First-principles data

With RPBE, we obtain for the (101̄) face of Ho₂IrGe [P2₁/m] an adsorption energy of OH by RPBE of -1.36 eV.
With RPBE, we obtain for the (121) face of CrAu₄ [I4/m] an adsorption energy of OH by RPBE of 0.05 eV.
Calculations on the (112) surface of PdAu3 [I4/mmm] (slab: large) with RPBE yield an adsorption energy of OH by RPBE of 1.33 eV, an adsorption energy of OOH by RPBE of 4.32 eV and an adsorption energy of OH less that of OOH by RPBE of -2.993 eV.
With RPBE, we obtain for the (010) face of PtIrO₄ [Cmmm] an adsorption energy of OH by RPBE of 0.78 eV, an adsorption energy of OOH by RPBE of 3.78 eV and an adsorption energy of OH less that of OOH by RPBE of -3.006 eV.
With RPBE, we obtain for the (211) face of β-Ti₃Au [Pm3̄n] an adsorption energy of OH by RPBE of -2.17 eV, an adsorption energy of Cl by RPBE of -2.53 eV and an adsorption energy of Cl less that of OH by RPBE of -0.363 eV.
With RPBE, we obtain for the (101̄0) face of Cr₃AlC₂ [P6₃/mmc] an adsorption energy of OH by RPBE of -0.79 eV, an adsorption energy of CO by RPBE of -1.35 eV and an adsorption energy of OH less that of CO by RPBE of 0.55 eV.
Calculations on the (0001) surface of Co2Al2Si [P-3m1] with RPBE yield an adsorption energy of OH by RPBE of -0.82 eV, an adsorption energy of Cl by RPBE of -1.28 eV and an adsorption energy of Cl less that of OH by RPBE of -0.46 eV.
With RPBE, we obtain for the (100) face of AgRhTe₄ [P2/m] an adsorption energy of OH by RPBE of 0.61 eV, an adsorption energy of OOH by RPBE of 3.91 eV and an adsorption energy of OH less that of OOH by RPBE of -3.299 eV.
Calculations on the (001) face of Th₂Cu₇Ga₃ [P2/m] with RPBE yield an adsorption energy of OH by RPBE of -1.69 eV, an adsorption energy of Cl by RPBE of -2.22 eV and an adsorption energy of Cl less that of OH by RPBE of -0.537 eV.
Calculations on the (0001) face of Mg₂InN [P6₃/mmc] with RPBE yield an adsorption energy of OH by RPBE of -2.01 eV, an adsorption energy of Cl by RPBE of -2.65 eV and an adsorption energy of Cl less that of OH by RPBE of -0.645 eV.
With RPBE, we obtain for the (111) surface of GdIr2B2 [Fddd] an adsorption energy of OH by RPBE of -1.30 eV, an adsorption energy of OOH by RPBE of 2.01 eV and an adsorption energy of OH less that of OOH by RPBE of -3.303 eV.
Calculations on the (112̄0) face of NiAs-type PtBi with RPBE yield an adsorption energy of OH by RPBE of 0.69 eV, an adsorption energy of OOH by RPBE of 3.97 eV and an adsorption energy of OH less that of OOH by RPBE of -3.276 eV.
Calculations on the (132) face of Fe₆Ni₅Rh [Cmmm] with RPBE yield an adsorption energy of OH by RPBE of -0.42 eV, an adsorption energy of Cl by RPBE of -1.24 eV and an adsorption energy of Cl less that of OH by RPBE of -0.823 eV.
With RPBE, we obtain for the (131) surface of TiGeSi [Cmcm] (slab: large) an adsorption energy of OH by RPBE of -0.921 eV.
Calculations on BaAu₁₂ [I4/mmm] with RPBE (remark: +0.08 eV on another face) yield an adsorption energy of OH by RPBE of -0.24 eV.
With RPBE, we obtain for the (11-2) surface of PtAu5 [C2/m] (slab: large) an adsorption energy of OH by RPBE of 1.10 eV, an adsorption energy of OOH by RPBE of 4.21 eV and an adsorption energy of OH less that of OOH by RPBE of -3.112 eV.